HSE06 predicts that the (100) surface of RhPt8Pd2 (C2/m) (6.8 Å film) has a mean density of states in a window of roughly ±0.2 eV centred on EF of 0.715 states/eV per atom.